Calculated properties

Calculations on La2CuSi (R3m, no. 160) with PET-OMAD-S (machine-learned potential) (remark: doubtful: it relaxed to a cell whose proportions differ from the given one's by over 8%) yield a compression modulus of 61 GPa. Calculations on Sr2PtSn6 (P-3m1, no. 164) with v2-sregTM yield a density of states N(E) averaged over approximately E_F ± 0.2 eV of 0.448 states/eV per atom. With r²SCAN, we obtain for Sb substituting for Te (site 3 of 4) in TaMo3S4Te4 (Pm) (1 in 8) a density of states N(E) averaged over approximately E_F ± 0.4 eV of 0.293 states/eV per atom. Calculations on the (100) face of YScIn2N4 (I-4m2, no. 119) (7.1 Å slab) with N12-SX yield an electron affinity of 2.47 eV.